DFT results

crystal & symmetry & functional & remark & enthalpy of mixing ΔH_mix from the Fd-3m end members Sc2Si2O7 and Sc2Ge2O7 [meV/atom] \\
\hline
Sc4SiGe3O14 & R-3m & DFT-r2SCAN & doubtful: the cell and its end members may not have kept one structure & 1.609 \\